{"formula": "bixbyite In2O3", "sg": "Ia-3, No. 206", "case": "defect pair of a missing In atom and Zn incorporated on the In sublattice (v_In–Zn_In), first In site 6-coordinate by O, mean 2.18 Å, second In site 6-coordinate by O, mean 2.19 Å, spin-only moments 4 μB (charge +2) and 3 μB (charge +1)", "xc": "DD-r2SCAN", "remark": "the same atoms are lower as another defect; the spin is unsure; such values missed their lab check", "E_rel (q = +2, from the q = +1 geometry) [eV]": 1.03, "dimensionless Huang–Rhys coupling constant S for the defect relaxing in charge state +2 from its charge +1 geometry": 33, "energy of the effective phonon mode at charge +2, 1D configuration coordinate for the +2/+1 transition [meV]": 27, "E_rel (q = +1, from the q = +2 geometry) [eV]": 1.16, "dimensionless Huang–Rhys coupling constant S for the defect relaxing in charge state +1 from its charge +2 geometry": 34, "energy of the effective phonon mode at charge +1, 1D configuration coordinate for the +2/+1 transition [meV]": 30}
{"formula": "MeOH adsorbed on bare amorphous HfO2", "case": "coverage 0.84 per nm², reacted: split into CH3O (on Hf) and H (on O), 1 O-H bond opened", "xc": "HSE06-D3//r2SCAN+rVV10", "remark": "not checked against measurements; one small patch, and a learned potential made the glass; other products may be lower", "E_ads for reactive adsorption from the gas phase (negative if exothermic) [eV]": -2.30}
{"formula": "IrCl(CO)3 adsorbed on the Ir(111) surface precovered with 7.8 × 10^14 O atoms/cm²", "case": "surface cell area 1.03 nm²", "xc": "rev-vdW-DF2", "remark": "this method missed its lab check on clean surfaces", "surface binding energy of the adsorbate, E_b (negative if bound) [eV]": -1.96}
{"formula": "formerly bare ZrN(100) after exchanging 2.4 N per nm² for F at 3 F per N", "case": "0.84 nm² surface cell", "xc": "r2SCAN+rVV10", "work function [eV]": 4.83, "change in work function from the unmodified surface [eV]": 2.54}
{"formula": "α-cristobalite SiO2(101) surface with 4.9 single silanol groups per nm²", "case": "band of the Si-O stretch of OH bonded to Si (mixed with the bend of OH bonded to Si; motion of the slab's own bonds; the higher in wavenumber of 2 such; one mode per cell) at the reacting site after the step O-SiMe3* + MoO2Cl2 → O-MoO2Cl* + SiMe3Cl (earlier: SiMe3(NMe2) binds at O-H and loses NMe2 as HNMe2), cell area 1.6 nm²", "xc": "rev-vdW-DF2", "remark": "the product may have lower forms", "bond length averaged over the stretching bonds [Å]": 1.628}
{"formula": "Si(100)-(2×1) surface made up of H–Si–Si–OH dimers with all OH groups on one side of the row", "case": "band of the N-C stretch of CH2 bonded to C and N (mixed with the N-C stretch of CH3 bonded to N; the higher in wavenumber of 2 such; 2 modes per cell) at the reacting site after the step O-H* + Hf(NEtMe)4 → O-Hf(NEtMe)3* + HNEtMe, cell area 1.2 nm²", "xc": "PBEsol", "remark": "not checked against measurements; the product may have lower forms", "absolute IR intensity A per cell (E-field perpendicular to the surface) [km/mol]": 28}
{"formula": "Al3 Sc1", "sg": "Pm-3m, No. 221", "case": "In randomly substituted for Al, 8% of Al sites, equivalent to 5.8 per 100 total lattice sites, no thermal vibrations, isotropic average", "xc": "r2SCAN + Kubo-Greenwood on PBEsol geometries", "remark": "the extrapolation to zero broadening is over 20% unsure", "ρ_0 [micro-ohm cm]": 3.9, "residual electrical resistivity normalized by defect concentration [μΩ cm per % of sites]": 0.68}
{"formula": "clean β-Ga2O3(010) slab", "case": "surface Ga atom (bonded to 3 O, and to Cl of the adsorbate; 0.2 Å below the adsorbate-free surface's top heavy atom) beside intact adsorbed HfCl4, areal coverage of 0.73 per square nanometer", "xc": "r2SCAN ΔSCF on r2SCAN+rVV10 geometries", "remark": "its lab check passed, but had no case like this; the surface is metastable, as it has a lower form; its calibration, in a metal, may not carry over; at best metastable, as a reacted form is lower; a bond of the surface opens", "Ga 2p3/2 binding energy (referenced to the vacuum level of the adsorbate-free surface, calibrated to one measured line) [eV]": 1123.36}
{"formula": "H-decorated V_O near the interface between Al2O3 and Al0.25Ga0.75N(0001)", "case": "Al0.25Ga0.75N(0001)/a-Al2O3, Ga face, interface 1, distance 0.8 Å into a-Al2O3", "xc": "HISS", "remark": "one site in one model; a nearby site is lower; a lower state of another sort isn't counted; a lower structure may be missing; not checked against measurements", "final-minus-initial energy of the passivation reaction, exchanging atoms with molecular H2, at E_F = E_v + E_g/2 of Al0.25Ga0.75N [eV]": -0.71}
{"formula": "clean α-Al2O3(0001) surface", "case": "surface O atom (bonded to 3 Al, and to W of the adsorbate; 0.2 Å below the adsorbate-free surface's top heavy atom; one of 2 alike) beside the adsorbed product of the step WF5* → WF4* + F* (earlier: WF6 dissociates at its bond to F), areal coverage of 0.73 per square nanometer", "xc": "r2SCAN on r2SCAN+rVV10 geometries", "remark": "the product may have lower forms", "ground-state q_Bader(O) [e]": -1.51, "Bader charge of O with the core hole (hole charge included) [e]": -0.91, "highest minus lowest initial-state O 1s core-level shift (CLS) among like atoms [eV]": 0.05}
{"formula": "TiSi", "sg": "Pnma", "case": "Bi migration by the vacancy mechanism, on Si's site, paired with a vacancy of Si, axes b < c < a", "xc": "r²SCAN", "remark": "not checked against measurements", "vacancy–solute binding energy, positive for attraction [eV]": 1.35}
{"formula": "reaction Al(CH3)3* → Al(CH3)2* + CH3* on Al-terminated γ-TiAl(110) precovered with 4.4 N(CH3)2 per nm²", "case": "surface cell area 1.37 nm²", "xc": "optB88-vdW//rev-vdW-DF2", "remark": "the same calculation in rev-vdW-DF2 missed its lab check on clean surfaces' barriers; the saddle has no imaginary mode on a rigid slab; the layer rearranges into a higher form than its reference, and a lower one may exist; it binds differently on the clean surface", "ΔE_a,app (covered − clean), with gas-phase reference states [eV]": 1.80}
{"formula": "Hf1 O4 Zr1", "sg": "Pc, No. 7", "case": "defect pair of Sc incorporated on the Hf sublattice and C incorporated on the O sublattice (Sc_Hf–C_O), polar orthorhombic phase, Hf and Zr in alternate (001) planes, charge +2, spin 1/2, on the O site with 1 Hf and 2 Zr at a mean 2.11 Å, about C1 symmetry, nucleus: Sc with 6 O at 2.04 to 2.17 Å and 1 C at 2.26 Å, part of the defect, 2.26 Å from the atom with the most spin", "xc": "r2SCAN on HSE06 geometries", "site spin magnetisation (Voronoi-cell integration) [electrons]": 0.083}
{"formula": "hydroxylated wurtzite ZnO(0001), with 5.6 bridging OH per nm²", "case": "Ti atom (in C9H21O3Ti; bonded to 3 O, and to 2 O of the surface) of the adsorbed product of the step O-H* + Ti(OiPr)4 → O-Ti(OiPr)3* + iPrOH, coverage 0.92 per nm²", "xc": "PBEsol ΔSCF on r2SCAN+rVV10 geometries", "remark": "not checked against measurements; the slab has an unscreened polarization field; the product may have lower forms; less sure for a transition metal in a compound", "core-level Ti 2p3/2 binding-energy shift (relative to Ti bonded to 4 O in gaseous Ti(OiPr)4) [eV]": -2.74}
{"formula": "4H-SiC", "sg": "P6_3mc, No. 186", "case": "defect pair of N incorporated on the C sublattice and Cl incorporated on the C sublattice (N_C–Cl_C), 4H polytype, charge -1, spin 1/2, on the hexagonal site of C and the hexagonal site of C, about C1 symmetry, nucleus: Si with 3 C at 1.83 to 1.84 Å and 1 Cl at 2.43 Å, with the most spin", "xc": "r2SCAN on HSE06 geometries", "remark": "the isotropic part lacks core polarization", "A_iso(²⁹Si) [MHz]": -114, "²⁹Si anisotropic hyperfine parameter b (with A∥ = a + 2b) [MHz]": -39.6}
{"formula": "Al3 Cu2", "sg": "P-3m1, No. 164", "case": "substrate-free layer, 1.43 nm thick, parallel to the (11-20) plane, 7-layer slab", "xc": "RPBE on rescaled r2SCAN geometries", "remark": "this method missed its lab check on elements' work functions", "work function [eV]": 4.33}